Calculations on SiH$_{4}$* → SiH$_{3}$* + H* over Si-terminated CoSi$_{2}$(111) in the presence of 6.3 CH$_{2}$CHCH$_{2}$ per nm² (in-plane cell area 1.12 nm²) with harmonic transition-state theory on RPBE//rev-vdW-DF2 (remark: the surface itself rearranges; the barrier may be too high, as the path starts above the reactants' lowest state; the layer rearranges into a higher form than its reference, and a lower one may exist; the search may have missed a lower arrangement of the layer; the barrier may be too low, as DFT didn't follow the whole path; the reactant is unbound in this method, so this means little) yield a log10 k$_{f}$(200 °C) in s⁻¹ of -17.7, a log10 k$_{f}$(300 °C) in s⁻¹ of -12.7 and a log10 k$_{f}$(400 °C) in s⁻¹ of -9.1.
With harmonic transition-state theory on RPBE//rev-vdW-DF2, we obtain for the reaction AlI2* + CuCl* → AlClI2* + Cu* on Al/Cu-terminated θ-CuAl2(101) (remark: the saddle is only one stage's, and another may be higher; DFT didn't follow the whole path) a log10(k$_{f}$/s⁻¹) at 200 °C, per site at unit coverages of 10.6, a log10(k$_{f}$/s⁻¹) at 300 °C, per site at unit coverages of 10.9, a log10(k$_{f}$/s⁻¹) at 400 °C, per site at unit coverages of 11.2 and a common logarithm of the rate constant of the back reaction in s⁻¹ per site, at 300 °C and unit coverages of 8.7.
Calculations on the dissociation of adsorbed Si$_{2}$Cl$_{6}$ into adsorbed SiCl$_{2}$SiCl$_{3}$ and Cl on the Br-covered, Si-terminated TaSi$_{2}$(10$\bar{1}$2) surface (6.5 Br nm⁻²) (in-plane cell area 1.53 nm²) with harmonic transition-state theory on RPBE//rev-vdW-DF2 (remark: the barrier may be too high, as the path starts above the reactants' lowest state; the layer rearranges into a higher form than its reference, and a lower one may exist; DFT didn't follow the whole path; may be too fast, as any rise to the separated fragments isn't counted; the reactant is unbound in this method, so this means little) yield a log10 k$_{f}$(200 °C) in s⁻¹ of -24.1, a log10 k$_{f}$(300 °C) in s⁻¹ of -17.8 and a log10 k$_{f}$(400 °C) in s⁻¹ of -13.3.
Calculations on the reaction chd* → cyclo[CH2CHCHCHCHCH]* + H* on Ru(0001) precovered with 3.1 Me-amd per nm² (1.59 nm² cell, Me-amd: N,N'-dimethylacetamidinate, chd: 1,3-cyclohexadiene) with harmonic transition-state theory on rev-vdW-DF2 (remark: this method missed its lab check on clean surfaces' barriers; may be too fast, as any rise to the separated fragments isn't counted) yield a log10 k$_{f}$(200 °C) in s⁻¹ of 4.8, a log10 k$_{f}$(300 °C) in s⁻¹ of 5.7 and a log10 k$_{f}$(400 °C) in s⁻¹ of 6.3.
With harmonic transition-state theory on r2SCAN+rVV10//rev-vdW-DF2, we obtain for the dissociation of adsorbed Si$_{3}$H$_{8}$ into adsorbed SiH$_{3}$SiH$_{2}$ and SiH$_{3}$ on the Ru/Si-terminated (110) surface of CsCl-structured RuSi bearing 14.4 Si atoms per nm² (in-plane cell area 0.97 nm²) (remark: the same calculation in rev-vdW-DF2 missed its lab check on clean surfaces' barriers) a log10 k$_{f}$(200 °C) in s⁻¹ of 0.1, a log10 k$_{f}$(300 °C) in s⁻¹ of 2.2, a log10 k$_{f}$(400 °C) in s⁻¹ of 3.6 and a base-10 logarithm of the reactive sticking coefficient at 300 °C of -10.3.
Calculations on the reaction Hf(MeCp)(NH3)* → Hf(MeCp)* + NH3* on Hf/N-terminated HfN(100) with harmonic transition-state theory on r2SCAN+rVV10//rev-vdW-DF2 (remark: the same calculation in rev-vdW-DF2 missed its lab check on barriers) yield a log10 k$_{f}$(200 °C) in s⁻¹ of 7.0, a log10 k$_{f}$(300 °C) in s⁻¹ of 8.2, a log10 k$_{f}$(400 °C) in s⁻¹ of 9.0 and a common logarithm of the rate constant of the back reaction in s⁻¹ per site, at 300 °C and unit coverages of 4.3.
Calculations on the reaction Co(Me-amd)2* → Co(Me-amd)* + Me-amd* on Co/Si-terminated CoSi(100) precovered with 6.4 Cl per nm² (1.56 nm² cell, Me-amd: N,N'-dimethylacetamidinate) with harmonic transition-state theory on r2SCAN+rVV10//rev-vdW-DF2 (remark: the same calculation in rev-vdW-DF2 missed its lab check on clean surfaces' barriers; the energy of spin polarization is rev-vdW-DF2's; the barrier may be far too high, as the path may not begin at the reactant's lowest pose; no saddle, and the path may rise further; the slab's lower magnetic state isn't used; may be too fast, as any rise to the separated fragments isn't counted; may be bound too weakly, as this method favours another spin; DFT didn't follow the whole path) yield a log10 k$_{f}$(200 °C) in s⁻¹ of 6.9, a log10 k$_{f}$(300 °C) in s⁻¹ of 8.0 and a log10 k$_{f}$(400 °C) in s⁻¹ of 8.8.
With harmonic transition-state theory on r2SCAN+rVV10//rev-vdW-DF2, we obtain for PtCl2(CO)2* → PtCl(CO)2* + Cl* on Si-terminated PtSi(011) (b < a < c) with 15.8 Si nm⁻² preadsorbed (1.58 nm² cell) (remark: the same calculation in rev-vdW-DF2 missed its lab check on clean surfaces' barriers; the surface itself rearranges; an adsorbed state may be short-lived; the barrier may be too high, as the path starts above the reactants' lowest state; the saddle has no imaginary mode on a rigid slab; the search may have missed a lower arrangement of the layer; the saddle is mainly another motion than the bond's breaking; may be too fast, as any rise to the separated fragments isn't counted) a log10 k$_{f}$(200 °C) in s⁻¹ of 10.1, a log10 k$_{f}$(300 °C) in s⁻¹ of 10.7 and a log10 k$_{f}$(400 °C) in s⁻¹ of 11.2.
Calculations on CH$_{3}$NCH$_{2}$* → CH$_{3}$NCH* + H* on D0₂₃-ZrAl$_{3}$(110), Al-terminated with harmonic transition-state theory on RPBE//rev-vdW-DF2 yield a log10 k$_{f}$(200 °C) in s⁻¹ of 6.4, a log10 k$_{f}$(300 °C) in s⁻¹ of 7.6, a log10 k$_{f}$(400 °C) in s⁻¹ of 8.4, a common logarithm of the rate constant of the back reaction in s⁻¹ per site, at 300 °C and unit coverages of 2.0 and a base-10 logarithm of the reactive sticking coefficient at 300 °C of -5.1.
Calculations on the step NH$_{3}$* + Cl* → NH$_{2}$* + HCl* on Rh(211) with a preadsorbed Cl coverage of 5.6 nm⁻² (in-plane cell area 1.07 nm²) with harmonic transition-state theory on optB88-vdW//rev-vdW-DF2 (remark: the same calculation in rev-vdW-DF2 missed its lab check on clean surfaces' barriers; the layer rearranges into a higher form than its reference, and a lower one may exist) yield a log10(k$_{f}$/s⁻¹) at 200 °C, per site at unit coverages of -2.5, a log10(k$_{f}$/s⁻¹) at 300 °C, per site at unit coverages of 0.2, a log10(k$_{f}$/s⁻¹) at 400 °C, per site at unit coverages of 2.0 and a common logarithm of the rate constant of the back reaction in s⁻¹ per site, at 300 °C and unit coverages of 9.4.
Calculations on CH$_{3}$CCH* → CH$_{2}$CCH* + H* on Ir(100) with harmonic transition-state theory on r2SCAN+rVV10//rev-vdW-DF2 (remark: the same calculation in rev-vdW-DF2 missed its lab check on barriers) yield a log10 k$_{f}$(200 °C) in s⁻¹ of 7.8, a log10 k$_{f}$(300 °C) in s⁻¹ of 8.7, a log10 k$_{f}$(400 °C) in s⁻¹ of 9.3, a common logarithm of the rate constant of the back reaction in s⁻¹ per site, at 300 °C and unit coverages of 5.8 and a base-10 logarithm of the reactive sticking coefficient at 300 °C of 0.0.
Calculations on dissociation of adsorbed PF$_{3}$ into PF$_{2}$* and F* on Al-terminated NiAl(100) with harmonic transition-state theory on optB88-vdW//rev-vdW-DF2 (remark: the same calculation in rev-vdW-DF2 missed its lab check on barriers; further bonds break past the saddle) yield a log10 k$_{f}$(200 °C) in s⁻¹ of 12.6, a log10 k$_{f}$(300 °C) in s⁻¹ of 12.7, a log10 k$_{f}$(400 °C) in s⁻¹ of 12.8 and a base-10 logarithm of the reactive sticking coefficient at 300 °C of 0.0.
Calculations on the decomposition of adsorbed AlCp(CH$_{3}$CH(CH$_{2}$)CH$_{3}$)2 to adsorbed AlCp(CH$_{3}$CH(CH$_{2}$)CH$_{3}$) and adsorbed CH$_{3}$CH(CH$_{2}$)CH$_{3}$ on the Al/Co-terminated (110) surface of CoAl with harmonic transition-state theory on rev-vdW-DF2 (remark: this method missed its lab check on barriers; an adsorbate's ring lies on the surface, and has nearly left its metal) yield a log10 k$_{f}$(200 °C) in s⁻¹ of 8.4, a log10 k$_{f}$(300 °C) in s⁻¹ of 9.1 and a log10 k$_{f}$(400 °C) in s⁻¹ of 9.6.
With harmonic transition-state theory on rev-vdW-DF2, we obtain for the reaction HCHO* → HCO* + H* on Mo(110) precovered with 1.7 C6H6 per nm² (1.75 nm² cell) (remark: this method missed its lab check on clean surfaces' barriers) a log10 k$_{f}$(200 °C) in s⁻¹ of 10.1, a log10 k$_{f}$(300 °C) in s⁻¹ of 10.7, a log10 k$_{f}$(400 °C) in s⁻¹ of 11.1 and a common logarithm of the rate constant of the back reaction in s⁻¹ per site, at 300 °C and unit coverages of 5.4.
Calculations on the surface reaction Cu(cyclo[CCHCHCHCH])_ads → Cu_ads + cyclo[CCHCHCHCH]_ads on Cu(111) with harmonic transition-state theory on rev-vdW-DF2 (remark: this method missed its lab check on barriers; an adsorbate's ring lies on the surface, and has nearly left its metal) yield a log10 k$_{f}$(200 °C) in s⁻¹ of 5.7, a log10 k$_{f}$(300 °C) in s⁻¹ of 6.9 and a log10 k$_{f}$(400 °C) in s⁻¹ of 7.8.
With harmonic transition-state theory on r2SCAN+rVV10//rev-vdW-DF2, we obtain for the dissociation of adsorbed RuCl2(CO)3 into adsorbed RuCl2(CO)2 and CO on Al-terminated RuAl(100) with 3.7 preadsorbed Cl atoms per nm² (1.07 nm² cell) (remark: the same calculation in rev-vdW-DF2 missed its lab check on clean surfaces' barriers; the search may have missed a lower arrangement of the layer; may be too fast, as any rise to the separated fragments isn't counted) a log10 k$_{f}$(200 °C) in s⁻¹ of 1.5, a log10 k$_{f}$(300 °C) in s⁻¹ of 3.3, a log10 k$_{f}$(400 °C) in s⁻¹ of 4.5 and a log10 of the reactive sticking probability at 300 °C, assuming no blocking by the layer of 0.0.
Calculations on adsorbed CH$_{3}$CH$_{2}$CH$_{2}$C → adsorbed CH$_{3}$CH$_{2}$CHC + adsorbed H on η2-CuAl(001) with Al/Cu termination, lattice axes labelled so that b < c < a with harmonic transition-state theory on RPBE//rev-vdW-DF2 yield a log10 k$_{f}$(200 °C) in s⁻¹ of 2.3, a log10 k$_{f}$(300 °C) in s⁻¹ of 4.2, a log10 k$_{f}$(400 °C) in s⁻¹ of 5.5 and a common logarithm of the rate constant of the back reaction in s⁻¹ per site, at 300 °C and unit coverages of 8.4.
With harmonic transition-state theory on optB88-vdW//rev-vdW-DF2, we obtain for dissociation of adsorbed CHNH into CNH* and H* on Al-terminated Ni$_{2}$Al$_{3}$(10$\bar{1}$1) (remark: the same calculation in rev-vdW-DF2 missed its lab check on barriers) a log10 k$_{f}$(200 °C) in s⁻¹ of -6.6, a log10 k$_{f}$(300 °C) in s⁻¹ of -3.0, a log10 k$_{f}$(400 °C) in s⁻¹ of -0.5 and a common logarithm of the rate constant of the back reaction in s⁻¹ per site, at 300 °C and unit coverages of 2.7.
With harmonic transition-state theory on optB88-vdW//rev-vdW-DF2, we obtain for the reaction Ni(CH2CHCH2)(Cp)* → Ni(Cp)* + CH2CHCH2* on Ni-terminated δ-Ni2Si(100) (axes b < a < c) precovered with 1.9 CH2CHCH2 per nm² (in-plane cell area 1.05 nm²) (remark: the same calculation in rev-vdW-DF2 missed its lab check on clean surfaces' barriers; the layer rearranges into a higher form than its reference, and a lower one may exist; an adsorbate's ring lies on the surface, and has nearly left its metal; no saddle was found on the path; may be too fast, as any rise to the separated fragments isn't counted) a log10 k$_{f}$(200 °C) in s⁻¹ of 8.8, a log10 k$_{f}$(300 °C) in s⁻¹ of 9.9 and a log10 k$_{f}$(400 °C) in s⁻¹ of 10.6.
With harmonic transition-state theory on RPBE//rev-vdW-DF2, we obtain for the elementary step Al(CH$_{3}$)$_{2}$Cl* → Al(CH$_{3}$)Cl* + CH$_{3}$* on RhAl(110) (Al/Rh termination) precovered with 3.0 PF$_{3}$ per nm² (in-plane cell area 1.01 nm²) (remark: may be too fast, as any rise to the separated fragments isn't counted; the reactant is unbound in this method, so this means little) a log10 k$_{f}$(200 °C) in s⁻¹ of 12.1, a log10 k$_{f}$(300 °C) in s⁻¹ of 12.2 and a log10 k$_{f}$(400 °C) in s⁻¹ of 12.3.
With harmonic transition-state theory on RPBE//rev-vdW-DF2, we obtain for the reaction TiBr* → Ti* + Br* on Si/Ti-terminated C54-TiSi2(131) (axes a < b < c) a log10 k$_{f}$(200 °C) in s⁻¹ of 4.2, a log10 k$_{f}$(300 °C) in s⁻¹ of 5.6, a log10 k$_{f}$(400 °C) in s⁻¹ of 6.6 and a common logarithm of the rate constant of the back reaction in s⁻¹ per site, at 300 °C and unit coverages of 11.2.
Calculations on the reaction MoH2(cyclo[CCHCHCHCH])(Cp)* → MoH2(Cp)* + cyclo[CCHCHCHCH]* on Si-terminated hexagonal MoSi2(10-11) with harmonic transition-state theory on rev-vdW-DF2 (remark: this method missed its lab check on barriers) yield a log10 k$_{f}$(200 °C) in s⁻¹ of 9.9, a log10 k$_{f}$(300 °C) in s⁻¹ of 10.4, a log10 k$_{f}$(400 °C) in s⁻¹ of 10.8 and a common logarithm of the rate constant of the back reaction in s⁻¹ per site, at 300 °C and unit coverages of 4.0.
With harmonic transition-state theory on RPBE//rev-vdW-DF2, we obtain for the surface reaction BH$_{2}$OCH(CH$_{2}$N(CH$_{3}$)$_{2}$)(CH$_{3}$)(ads) → BHOCH(CH$_{2}$N(CH$_{3}$)$_{2}$)(CH$_{3}$)(ads) + H(ads) on Ni(111) (remark: a lower, chelated state may have been missed) a log10 k$_{f}$(200 °C) in s⁻¹ of 13.0, a log10 k$_{f}$(300 °C) in s⁻¹ of 13.1 and a log10 k$_{f}$(400 °C) in s⁻¹ of 13.1.